When AlCo2GaMn2Pd2 (P-4m2, no. 115) is calculated with DFT (r2SCAN), the electron occupation of the 3d subshell per manganese atom is 5.6, the DOS-weighted average of E − EF over occupied Mn 3d states is -2.57 eV, the electron occupation of the 3d subshell per cobalt atom is 7.9, the DOS-weighted average of E − EF over occupied Co 3d states is -1.87 eV, the electron occupation of the 4d subshell per palladium atom is 9.3 and the DOS-weighted average of E − EF over occupied Pd 4d states is -4.01 eV.

When Ba2TaO5 (Pnma) is calculated with DFT (r2SCAN), the ∂Eg/∂p is -20.4 meV/GPa, the calculated band gap volume deformation potential is 1.68 eV, the calculated volume deformation potential of the minimum direct band gap is 1.79 eV, the logarithmic derivative of the magnetic moment with respect to volume is 0.05 and the bulk modulus of elasticity is 82.5 GPa.

When BaGaO5Sb (C2/c, no. 15) is calculated with r2SCAN shifted to the HSE06 gap, the refractive index at 24° from [001] at a wavelength of 589 nm is 1.86, the refractive index for 589 nm light polarised at an angle of 48° to the a-axis is 1.90 and the index of refraction along b at a wavelength of 589 nm is 1.91.

When CrGaMoO6 (P42nm, no. 102) is calculated with r2SCAN+U, the electric field gradient Vzz at Ga is -1.10 ×10²¹ V/m², the EFG asymmetry parameter η at the Ga site is 0.54, the absolute value of eQV_zz/h at the gallium nucleus is 4.53 MHz, the highest Ga NQR frequency is 2.37 MHz, the electric field gradient Vzz at Cr is 0.36 ×10²¹ V/m² and the EFG asymmetry parameter η at the Cr site is 0.02.